With HSE06 on r2SCAN geometries, we obtain for Cu interstitial at the (111) intrinsic stacking fault in ZnS (zinc sulfide) in F-43m (in the q = +1 charge state) (remark: not checked against measurements) a segregation energy (on the lowest site in the fault, negative if bound, from the side of the polar fault on which the guest's energy is lower) of 0.181 eV and a segregation energy (on the lowest site near the fault, negative if bound, from the side of the polar fault on which the guest's energy is lower) of -0.007 eV.
Calculations on Ge-site Hg in argutite (germanium dioxide) (M_tot = 0 μ_B at q = +2, M_tot = 1 μ_B at q = +1) with r²SCAN (remark: a lower electronic state was found; one charge would lose its carrier to a band; the carrier changes its orbital on the way; such barriers missed their lab check, and real ones can be far lower) yield a Marcus capture barrier (hole capture at charge +1) of 0.51 eV.
Calculations on Int-1 of aqueous Sc–O bond breaking in the Sc2O3 model cluster ScCl2(H2O)–OSc(OH)2(H2O) by H2O2 (no O–O cleavage) (3 further explicit waters, etchant at 1 mol/L, a path on which the metal first binds the new group; at this point: with the bond whole and a new group other than water on the metal) with B3LYP-D4/C-PCM yield a Sc-O distance (bond to the leaving group) of 2.062 Å.
With RPBE on rescaled r2SCAN geometries, we obtain for Ar at a vacancy trap on the Ti sublattice of TiAl3 (titanium trialuminide) in I4/mmm (12 Al neighboring Ar, counting the cost of forming the Ti vacancy, chemical potentials from gas-phase Ar and elemental Ti) (remark: not checked against measurements) a solution energy (without zero-point energy) of 7.37 eV and a solution energy (with zero-point energy from r2SCAN) of 7.41 eV.
With DFT-LDA, we obtain for MgO in the rock-salt structure with Be occupying 2 of the 16 Mg sites in the cell (single SQS, (001) film under +1% biaxial strain, space group P1, pseudocubic axes a ≤ b) (remark: the same calculation in r2SCAN+rVV10 missed its lab check; r2SCAN+rVV10 missed a lab check of how strain shifts anatase's soft mode) a soft-mode share of the ionic permittivity along a of 0.10.
With HSE, we obtain for Hf-site Zr next to an interstitial Cu atom in monoclinic hafnium oxide (charge 0, spin 1/2, about C1 symmetry, nucleus: Hf with 7 O at 2.07 to 2.27 Å and 1 Cu at 2.72 Å, 3.39 Å from the atom with the most spin) (remark: hardly checked against measurements for such a metal; this charge is never the stable one; the isotropic part lacks core polarization) an isotropic ¹⁷⁷Hf hyperfine coupling a of -9.09 MHz and an axial ¹⁷⁷Hf hyperfine coupling b (A∥ = a + 2b) of 2.64 MHz.
Calculations on a Si-site vacancy next to an interstitial H atom in 4H-silicon carbide (most stable configuration of each charge state) with DD-r2SCAN (remark: not checked against measurements) yield a relaxation volume (charge -2, Fermi level at the valence band top) of 4.1 Å³, a relaxation volume (charge -2, Fermi level at the conduction band bottom) of 3.1 Å³, a slope of the formation energy with tensile biaxial strain in the (001) plane (charge -2, Fermi level at the valence band top) of -26 meV/%, a slope of the formation energy with tensile strain under uniaxial stress along [100] (charge -2, Fermi level at the valence band top, minimum over orientations) of -26 meV/% and a slope of the formation energy with tensile strain under uniaxial stress along [100] (charge -2, Fermi level at the valence band top, maximum over orientations) of 5 meV/%.
With GGA-PBEsol, we obtain for Co diffusion along the Σ13 (31-40)[0001] symmetric tilt grain boundary in hcp Ru (remark: the same calculation in r2SCAN missed its lab check) an energy of the substitutional Co above the most stable state of Co there of 0.00 eV, an energy of the pair of substitutional Co and a vacancy on Ru sites above the most stable state of Co there of 1.25 eV and an energy of the Co interstitial or interstitialcy above the most stable state of Co there of 1.17 eV.
With HSE, we obtain for La-site Co in hexagonal lanthanum oxide in P-3m1 (M_tot = 5 μ_B at q = +1, M_tot = 4 μ_B at q = 0) (remark: such values missed their lab check) an emission width at 0 K (electron capture at charge +1) of 0.49 eV.
With HSE06 ΔSCF on r2SCAN+rVV10 geometries, we obtain for an O atom (in C4H10AlO; bonded to C and Al) of the adsorbed product of the step Si-H* + AlMe2(OiPr) → Si-AlMe(OiPr)* + CH4 on Si0.5Ge0.5(100)-(2×1), with one H on each dimer atom (coverage 0.82 per nm²) (remark: not checked against measurements; one random arrangement of the alloy; the product may have lower forms) a core-level O 1s binding-energy shift (relative to O bonded to C and Al in gaseous AlMe2(OiPr)) of -1.07 eV.
Calculations on Lu-doped monoclinic HfO2 (P21/c) with Lu on 6.25% of cation sites and charge-compensating vacancies on 1.56% of O sites (coherent with the (111) plane of the polar phase at +2% biaxial strain, in its own most stable orientation, one SQS supercell (Hf30Lu2O63)) with HSE06 on r2SCAN+rVV10 geometries (remark: not checked against measurements) yield an energy relative to the polar Pca21 film of 2.2 meV per formula unit.
Calculations on an O atom (bonded to 4 In at 2.11 to 2.18 Å) (the lower in coupling of 2 such) in amorphous In-Ga-O with In:Ga = 2:1 (defect-free, melt-quenched sample 5) with r2SCAN with semicore states (remark: such values missed their lab check; a learned potential made the glass) yield a quadrupole coupling C_Q of ¹⁷O of 1.97 MHz.
Calculations on the aqueous cleavage of the Si-O bond of Si(OSiH3)(OH)2-OH (a cluster model of SiO2) by HO2⁻ (keeping its O-O bond) (3 further explicit waters, etchant at 1 mol/L, associative path) with r2SCAN-D4/SMD//B3LYP-D4 (remark: this method missed its lab check) yield a Gibbs energy barrier at 25 °C (largest rise from the reactants or any minimum reached first) of 67.1 kJ/mol and a log10 of the Eyring rate per bond in s⁻¹ (25 °C, 1 mol/L of etchant) of 1.0.
Calculations on the isolated neutral Lu–Pb diatomic system (lowest-lying state found, measured from the free-atom dissociation limit) with scalar-relativistic MP2 (remark: not checked against measurements; lacks spin-orbit coupling, which matters here) yield an interaction energy (1.2 Å apart) of 138.0 eV, an interaction energy (1.3 Å apart) of 91.73 eV, an interaction energy (1.4 Å apart) of 61.22 eV, an interaction energy (1.5 Å apart) of 40.83 eV, an interaction energy (1.6 Å apart) of 27.11 eV and an interaction energy (1.8 Å apart) of 11.53 eV.
With r²SCAN, we obtain for Mg on In's site next to N on O's site in bixbyite In2O3 in Ia-3 (charge +1, C1 symmetry) a bond length N-O (at the defect) of 1.383 Å, a mean distance from Mg to 2 O neighbours (for the defect's Mg) of 2.020 Å and a net spin moment of 1 μB.
Calculations on the reaction Al* + 3 F* + 2 CH3SH(g) → Al vacancy + AlF(SCH3)2(g) + 2 HF(g) at a top Al atom (originally bonded to 6 F) on sixfold-coordinated site on the α-AlF3 (01-12) surface (1.92 nm² surface cell) with rev-vdW-DF2//r2SCAN+rVV10 (remark: r2SCAN+rVV10 missed its lab check on which materials etch) yield an overall reaction energy per atom removed of 6.27 eV.
Calculations on a pair of substitutional chlorine (replacing molybdenum) and interstitial nitrogen atoms in Mo (molybdenum) in Im-3m (pair at 3.79 Å in a cell of 108 lattice sites, no bridging host atoms, 6 Mo in the first shell of N) with r²SCAN yield a shortest N-Mo distance of 1.93 Å.
Calculations on adsorbed atomic Si on Mo/Si-terminated MoSi2(110) (C11b phase) (ideal truncation of the bulk crystal) with PBEsol + transition-state theory with r2SCAN vibrations (remark: the same calculation in r2SCAN missed its lab check on pure metals' adatoms; this ideal face wouldn't be stable in equilibrium) yield a log10 of the defect's own diffusion coefficient in cm²/s at 300 °C (across [-110]) of -7.7.
Calculations on an O atom (neighbours In at 2.00 Å (which has 4 O), In at 2.02 Å (4 O); 1.95 Å from the defect) with the most spin in its sphere at an O vacancy holding one H (charge 0; as H on metal; the missing O was bonded to 3 In; nearest metals In at 2.2 Å, In at 2.3 Å, In at 2.4 Å, Zn at 3.2 Å and In at 3.7 Å) in amorphous InGaZnO4 of low density (4.75 g/cm³) with HSE06 on r2SCAN geometries (remark: not checked against measurements; a learned potential made the glass; it may ionize in a larger cell; this form is never the stable one in HSE06) yield an isotropic ¹⁷O hyperfine coupling of -35.0 MHz, a principal ¹⁷O hyperfine value (smallest in size) of 1.0 MHz, a principal ¹⁷O hyperfine value (middle in size) of 2.0 MHz and a principal ¹⁷O hyperfine value (largest in size) of -107 MHz.
Calculations on Al-site Ag in YAG garnet (lattice site of multiplicity 16 and Wyckoff letter a, bonded to 6 O, bond lengths averaging 1.92 Å) with r²SCAN yield a distance from the Ag atom to its nearest neighbour, O (charge +2) of 2.00 Å, a displacement of the Ag atom from the lattice site (charge +2) of 0.00 Å, a distance from the Ag atom to its nearest neighbour, O (charge -2) of 2.31 Å and a displacement of the Ag atom from the lattice site (charge -2) of 0.02 Å.
With optB88-vdW//rev-vdW-DF2, we obtain for Ru(chd)(CO)3 adsorbed on Al-terminated RuAl(100) precovered with 22.3 Ru per nm² (1.61 nm² cell, chd: 1,3-cyclohexadiene) (remark: the same calculation in rev-vdW-DF2 missed its lab check on clean surfaces; the surface itself rearranges; the layer rearranges into a higher form than its reference, and a lower one may exist; an adsorbate's ring lies on the surface, and has nearly left its metal; it may split as it lands; the search may have missed a lower arrangement of the layer; it binds differently on the clean surface) a change in adsorption energy from the clean surface (positive if weaker) of -3.71 eV.
Calculations on OH adsorbed on Si-terminated Mo3Si(110) precovered with 17.7 Si per nm² (1.35 nm² cell) with RPBE//rev-vdW-DF2 (remark: the same calculation in rev-vdW-DF2 missed its lab check on clean surfaces; the search may have missed a lower arrangement of the layer) yield a formation energy (against H2O(g) and H2(g)) of -0.82 eV and a change in adsorption energy from the clean surface (positive if weaker) of -0.29 eV.
Calculations on the band of the symmetric C-H stretch of CH3 bonded to N (6 modes per cell) at the reacting site after the step Al-O-H* + Hf(NMe2)4 → Al-O-Hf(NMe2)3* + HNMe2 (earlier: AlMe3 monomer binds at O-H and loses Me as CH4, then H2O replaces the grafted group's Me with OH, releasing CH4 (twice)) on α-cristobalite SiO2(101) with a single-silanol density of 4.9 nm⁻² (cell area 1.6 nm²) with r2SCAN+rVV10 (remark: such values missed their lab check in r2SCAN+rVV10; the product may have lower forms) yield a harmonic wavenumber of the band's lowest mode of 2930 cm-1 and a harmonic wavenumber of the band's highest mode of 2955 cm-1.
With r2SCAN+rVV10, we obtain for one Br atom on suspended single-layer hexagonal BN containing a one-ring (six-atom) vacancy with 6 edge atoms each passivated by a single H (remark: r2SCAN+rVV10 missed the one such barrier measured) an energy relative to the free atom (at the transition state for passing through) of 0.79 eV, an energy relative to ½ Br2 (at the transition state for passing through) of 1.94 eV and an energy relative to an adatom on the pristine sheet (at the transition state for passing through) of 1.31 eV.
With RPBE//rev-vdW-DF2, we obtain for the Si2H6* → 2 SiH3* step on the Ni/Si-terminated NiSi(111) surface at a precoverage of 2.6 PF3 per nm² (surface cell area 1.16 nm²) (remark: the surface itself rearranges; the layer rearranges into a higher form than its reference, and a lower one may exist; any barrier to entering the layer is left out) an energy of the transition state relative to the gas-phase reactant of 1.52 eV.
With DD-PBE0 on HSE06 geometries, we obtain for O-site F next to an interstitial H atom in theta-alumina (charge +1, spin 1/2, on the O site with 3 Al at a mean 1.83 Å, about C1 symmetry, nucleus: O with 1 H at 1.44 Å and 3 Al at 1.79 to 1.94 Å, 1.44 Å from the atom with the most spin) (remark: this charge is never the stable one) an isotropic ¹⁷O hyperfine coupling a of -170 MHz, an axial ¹⁷O hyperfine coupling b (A∥ = a + 2b) of -36.9 MHz, a quadrupole coupling eQVzz/h of ¹⁷O of 1.05 MHz and a net spin on the atom (in its Voronoi cell) of 0.224 electrons.
With binary-encounter-Bethe (BEB) theory on Hartree-Fock orbitals with an ωB97M-V threshold, we obtain for gaseous Ga(NH3) (name: amminegallium) (remark: this method missed its lab check) a peak total electron-impact ionization cross section of 8.04 Å².
With r2SCAN+rVV10, we obtain for a free-standing Hf0.5Zr0.5O2 slab (parent phase: monoclinic P21/c, orientation: (001), cation layers: 6) (Hf and Zr in alternate planes, 2×1 cell, bare, doped with 1 Y for Hf and 1 interstitial H per 53 Å² cell, dopants in the middle layers) (remark: not checked against measurements; its sign can depend on which middle layer the dopants took) a change on doping in the vacuum-level step (face with the higher vacuum level before doping minus face with the lower vacuum level before doping) of -0.29 eV.
With r²SCAN, we obtain for Pt-site Na in PtAl2 (platinum dialuminide) in Fm-3m (remark: not checked against measurements) a solution energy (against bulk Na and bulk Pt) of 4.63 eV.
With DD-r2SCAN, we obtain for Ga-site Mn next to an interstitial Be atom in wurtzite gallium nitride in P63mc (most stable configuration of each charge state) (remark: not checked against measurements) a transition level above valence band (+2/+1) of 0.93 eV, a pressure coefficient of the transition level's height above the valence band (+2/+1) of 2 meV/GPa and a pressure coefficient of the transition level's depth below the conduction band (+2/+1) of 35 meV/GPa.
With transition-state theory with Eckart tunneling on PBE0-D3(BJ)//ωB97X-D3(BJ), we obtain for the gas-phase conversion of Sn(CH3)4 to Sn(CH3)3I via protonolysis by HI with release of CH4 (remark: the same calculation in ωB97M-V missed its lab check on rates) a log10 of the rate constant in cm³ molecule⁻¹ s⁻¹ (100 °C, high-pressure limit) of -21.5, a log10 of the rate constant in cm³ molecule⁻¹ s⁻¹ (200 °C, high-pressure limit) of -19.7, a log10 of the rate constant in cm³ molecule⁻¹ s⁻¹ (300 °C, high-pressure limit) of -18.5 and a log10 of the rate constant in cm³ molecule⁻¹ s⁻¹ (400 °C, high-pressure limit) of -17.6.
With DD-r2SCAN, we obtain for Li on Ga's site next to S on O's site in beta-Ga2O3 in C2/m (in its lowest form at each charge) (remark: not checked against measurements) a lowest principal value of the elastic dipole (positive if it expands the crystal) (charge 0) of 0.6 eV, a middle principal value of the elastic dipole (positive if it expands the crystal) (charge 0) of 11.8 eV and a highest principal value of the elastic dipole (positive if it expands the crystal) (charge 0) of 14.3 eV.